First-principles data

We ran MACE-MPA-0+D3(BJ) (machine-learned potential) on Sr₄MgZnSb₂As₂ in Cm, monoclinic and found that its ΔEf is -0.93 eV atom⁻¹. We ran GGA-PBEsol on the (110) facet of Ca₅Ag in P4/mmm, tetragonal (5.3 Å film) and found that its mean density of states in a window of roughly ±0.2 eV centred on EF is 1.054 states/eV per atom.